r2SCAN on r2SCAN+rVV10 geometries predicts that an isolated slab with 2 metal-atom layers built from bulk P21/c HfO2 in the (001) orientation (after adsorption of 2 H2O per 26 Å² on each of the two surfaces) (remark: the same calculation in r2SCAN+rVV10 missed its lab check; the bare film is only metastable) has a mean H2O uptake energy per molecule, relative to the adsorbate-free film (negative if downhill) of -1.722 eV.
r2SCAN+rVV10 predicts that a vacuum-separated ZrO2 (011) slab containing 8 cation planes and constructed from the non-centrosymmetric orthorhombic structure (space group Pca2_1) (polar direction c, surface excess of 3 O per 38 Å² on each side, as peroxo species) (remark: not checked against measurements; includes the effect of the field from its faces' net charge; the bare film is only metastable) has an energy of the peroxide-bearing film minus that of the bare film and the O2 consumed, per added O of 0.349 eV.
r2SCAN on r2SCAN+rVV10 geometries predicts that a free-standing (001) film of 6 cation layers cut from tetragonal (P42/nmc) Hf0.5Zr0.5O2 (indexed on a 3.6 × 3.6 × 5.2 Å cell, Hf and Zr in alternate planes, with 2 HCl taken up on each face per 26 Å² cell) (remark: not checked against measurements; the bare film is only metastable) has a mean HCl uptake energy per molecule, relative to the adsorbate-free film (negative if downhill) of -1.264 eV.